{"compound": "GaN", "space_group": "P63mc", "system": "ordered alloy with Al on 1 of 8 Ga sites, wurtzite structure, neutral Ga7AlN8 cell of symmetry P3m1, in shear on (10-10) along [-12-10], other stresses relaxed", "method": "RPBE", "shear component of the Cauchy stress at an imposed shear strain of 1.4% [GPa]": 1.46, "shear component of the Cauchy stress at an imposed shear strain of 3.5% [GPa]": 3.63, "shear component of the Cauchy stress at an imposed shear strain of 7% [GPa]": 7.11, "shear component of the Cauchy stress at an imposed shear strain of 10.5% [GPa]": 10.3, "shear component of the Cauchy stress at an imposed shear strain of 14% [GPa]": 13.1, "shear component of the Cauchy stress at an imposed shear strain of 17.5% [GPa]": 15.4}